First-principles data

HSE06 predicts that neutral V_Gd in GdCu4In [F-43m] (24-atom cell) has a calculated E_LUMO − E_HOMO of 0.000 eV.